DFT results

SrLaAgSi3 (Fmmm)
functional: r2SCAN
La 5d electron count per atom (filled states): 2.3
DOS-weighted average of E − E$_F$ over occupied La 5d states: -2.41 eV
La 4f electron count per atom (filled states): 0.2
DOS-weighted average of E − E$_F$ over occupied La 4f states: -2.01 eV
Ag 4d electron count per atom (filled states): 9.8
DOS-weighted average of E − E$_F$ over occupied Ag 4d states: -5.83 eV

BiGaO$_3$ (R3c)
functional: r2SCAN
Bi 6s electron count per atom (filled states): 1.8
mean energy of the filled bismuth 6s states measured from the valence band edge: -8.08 eV
Bi 6p electron count per atom (filled states): 1.3
mean energy of the filled bismuth 6p states measured from the valence band edge: -3.38 eV
Ga 4s electron count per atom (filled states): 0.5
mean energy of the filled gallium 4s states measured from the valence band edge: -6.07 eV

La$_3$Se$_2$S (Immm)
functional: r2SCAN+rVV10
La 5d electron count per atom (filled states): 2.1
La 4f electron count per atom (filled states): 0.2
DOS-weighted average of E − E$_F$ over occupied La 4f states: -2.31 eV
Se 4p electron count per atom (filled states): 4.4
DOS-weighted average of E − E$_F$ over occupied Se 4p states: -4.43 eV
S 3p electron count per atom (filled states): 4.5

LaYAuSi3 (Fmmm)
functional: r2SCAN
La 5d electron count per atom (filled states): 2.4
DOS-weighted average of E − E$_F$ over occupied La 5d states: -2.59 eV
La 4f electron count per atom (filled states): 0.2
DOS-weighted average of E − E$_F$ over occupied La 4f states: -2.51 eV
Y 4d electron count per atom (filled states): 2.1
DOS-weighted average of E − E$_F$ over occupied Y 4d states: -2.45 eV